DFT results

When orthorhombic Mo₄TaTi (space group Cmmm) is calculated with PET-OMat-S (machine-learned potential), the enthalpy of formation is -0.16 eV atom⁻¹.
When BeHg5Te6 (space group P3m1) is calculated with PET-OMat-S (machine-learned potential), the enthalpy of formation is -0.14 eV atom⁻¹.